Compound; Symmetry; System; Theory; Remark; ¹⁸¹Ta anisotropic hyperfine parameter b (A∥ = a + 2b) [MHz]
zinc-blende SiGe; F-43m; Ta dopant on a Si site, an ordered alloy, charge 0, spin 1/2, about D2d symmetry, nucleus: Ta with 4 Ge at 2.53 Å, part of the defect and with the most spin; r²SCAN on HSE06 geometries; "transition-metal guests' couplings missed their lab check; the orbital term is left out, and may be large; the isotropic part lacks core polarization; in a test radical the isotropic part was over 25% off the all-electron value"; -30.1
baddeleyite-type hafnium(IV) oxide; -; C dopant on an O site complexed with a Ta dopant on a Hf site, charge -2, spin 1/2, on the O site with 4 Hf at a mean 2.20 Å, about C1 symmetry, nucleus: Ta with 1 C at 2.03 Å and 6 O at 2.08 to 2.28 Å, part of the defect and with the most spin; DD-PBE0 on HSE06 geometries; "transition-metal guests' couplings missed their lab check; the orbital term is left out, and may be large; the isotropic part lacks core polarization"; -59.8